DFT results

According to SevenNet-l3i5 (machine-learned potential), Ge2Sb3O10 in C2/m has an E_f of -1.30 eV/atom.
According to HSE12, the monoclinic ScPdIn2(110) surface in C2/m (4.5 Å film) (remark: doubtful: it includes the strain energy of another functional's geometry) has a surface energy σ of 1.07 J/m².
At the r²SCAN level, a V_{Zn}^0 center in cubic ZnCr2Te4 in Fd-3m (28-atom cell) shows an average outward displacement of the defect's nearest neighbors of -0.030 Å and a max. displacement of host atoms of 0.055 Å.
According to MACE-MPA-0 (machine-learned potential), a neutral N vacancy in ScTiN in Pnma (24-atom cell, from the pure elements) has an energy of formation of 3.75 eV.
According to r²SCAN, tetragonal Ta2W3 in P4/mmm has a unit-cell edge length a of 3.213 Å, a c of 16.09 Å, a mass per unit volume of 18.26 g/cc, an average nearest-neighbor distance ⟨dNN⟩ of 2.776 Å and a shortest interatomic distance of 2.753 Å.
At the r²SCAN level, a H_{i}^0 center in orthorhombic Ta3MoSi2 in Fmm2 (36-atom cell, from the pure elements) shows an energy of formation of -0.23 eV.
At the r²SCAN level, a sheet of Zr3TaSe8 shows an electronic density of states near the Fermi level (within about 0.4 eV) of 0.308 states/eV per atom.
At the r2SCAN+SOC level, a V_{Hf}^0 center (site 2 of 2) in rhombohedral CaHf4S8 in R-3m (26-atom cell) shows an electronic density of states near the Fermi level (within about 0.4 eV) of 0.348 states/eV per atom.
According to HISS, a sheet of InGa5TeSe5 (remark: doubtful) has an electron affinity (EA) of 3.47 eV.
According to rMS-RPBEl, the tetragonal CuZn8(100) surface in I4/mmm (8.0 Å film) (remark: doubtful: it includes the strain energy of another functional's geometry) has a surface energy σ of 0.88 J/m².
According to PBEsol, the rhombohedral Pd2AuBi4(10-11) surface in R-3m (7.8 Å film) has an electronic density of states near the Fermi level (within about 0.2 eV) of 0.369 states/eV per atom.
According to HSE06, a Tl_{In} center (4-fold site) in orthorhombic barium indate (Ba2In2O5) in Ima2 (1 in 8) (remark: doubtful: it includes the strain energy of another functional's geometry) has an energy of substitution of 2.27 eV.
At the HSE06+D3(BJ) level, a V_{In}^0 center in rhombohedral InGa3S4 in R3m (32-atom cell) (remark: doubtful) shows a calculated largest energy gap near the Fermi level of 0.286 eV and a net μ_spin per cell of 1 μB.
According to r²SCAN, a V_{Ni}^0 center (next to 2 Fe, 2 Mn and 8 Ni) in orthorhombic Mn2FePt2Ni7 in Cmmm (24-atom cell) has an electronic density of states near the Fermi level (within about 0.4 eV) of 0.602 states/eV per atom, a DOS spin polarization near EF of -39.35 %, a net μ_spin per cell of 31.57 μB and a maximum spin magnetic moment on a single atom of 3.865 μB.
According to HSE06, the tetragonal BaPt4Al4(100) surface in I4/m (8.7 Å film) has an E_vac − EF of 4.24 eV.
According to r²SCAN, monoclinic RaCuB2O5 in C2 has a unit-cell edge length a of 6.532 Å, a b lattice parameter of 9.221 Å and a c of 4.186 Å.
At the HSE06 level, orthorhombic Na4Ag2SbBi in Amm2 shows a calculated largest energy gap near the Fermi level of 0.983 eV and a calculated energy gap between occupied and unoccupied states of 0.983 eV.
At the SOGGA11 level, a Si_{Ge} center (site 2 of 2) in monoclinic HfGe3O8 in P2/m (1 in 12) shows a calculated largest energy gap near the Fermi level of 2.160 eV and a calculated energy gap between occupied and unoccupied states of 2.160 eV.
According to WC, the (001) surface of RuPt2 in I4/mmm (11.7 Å film) has an electronic density of states near the Fermi level (within about 0.2 eV) of 1.300 states/eV per atom.
According to MACE-MPA-0 (machine-learned potential), a Bi_{As} center (9-fold site) in hexagonal CaRh6As4 in P-6m2 (1 in 12) has an energy of substitution of 1.67 eV.
At the rev-vdW-DF2 level, monoclinic Pd2SeS3 in P21 shows a calculated band gap of 0.16 eV.
According to r2SCAN+SOC, hexagonal BaAgSi in P63/mmc has an E_f of -0.34 eV/atom.
According to r²SCAN, hexagonal MnFe2Co in P-6m2 (remark: doubtful) has an E_f of 0.19 eV/atom.
At the r²SCAN level, the tetragonal Zr3NbCu2(101) surface in P4/mmm (9.3 Å film) shows a surface energy σ of 1.98 J/m².
According to PBE0, monoclinic Al2Ga3N3As2 in C2 has a calculated band gap of 2.55 eV.
According to SCAN+rVV10, the rhombohedral InAl3As3Sb(11-20) surface in R3m (6.3 Å film) (remark: doubtful: it includes the strain energy of another functional's geometry) has a surface energy σ of 0.80 J/m².
At the r²SCAN level, LaPtBi in P63mc shows a calculated band gap of 0.00 eV.
At the PBEsol level, the orthorhombic Ru2Si(010) surface in Pnma (8.0 Å film) shows an electronic density of states near the Fermi level (within about 0.2 eV) of 0.764 states/eV per atom.
According to PET-OMAD-S (machine-learned potential), monoclinic Hg3SSe2 in Cc has a bulk modulus B0 of 52 GPa.
According to HSE06, a Ca_{Zn} center in wurtzite zinc(II) sulfide (1 in 18) (remark: doubtful: it includes the strain energy of another functional's geometry) has an energy of substitution of -1.62 eV.
At the EAM (force field) level, the trigonal Ti2Ni3Cu(11-20) surface in P-3m1 (8.3 Å film) shows a surface energy σ of 1.63 J/m².
At the PBEsol level, a Te_{Cl} center in a sheet of RuTlOCl4 (1 in 16) (remark: doubtful) shows an E_vac − EF of 6.21 eV.